With DFT (LDA), we obtain for Ga5BN6 (space group P-62m) (remark: doubtful: it includes the strain energy of another functional's geometry) an alloy formation enthalpy from the P-6m2 parent compounds BN and GaN of 140.7 meV per atom.